Computed values

PET-OMAD-S (machine-learned potential) predicts that Ba₂F₃N₃Ru₂ (Fmm2) (uniaxially strained by +0.8% along [100]) has an average volume per atom of 18.7 Å^3/atom.

WC gives Co₆FeMn (P4/mmm) an electronic density of states near the Fermi level (within about 0.2 eV) of 1.678 states/eV per atom, a spin polarization near the Fermi level of 36.91 % and a max. atomic spin moment ms of 2.349 Bohr magnetons.

PBE gives SeZn (P6₃mc) a theoretical Eg of 1.15 eV. In the lab, SeZn (cubic, F-43m) shows a band gap of 2.67 eV (300 K).

RPBE predicts that 21R-CSi (R3m) (biaxially strained by +2% in the (0001) plane, cell otherwise fixed) has a directionally averaged hole effective mass (harmonic mean) of 0.510 m₀. When unstrained CSi (4H, P63mc) is measured, the hole mass is 1 m_e (300 K).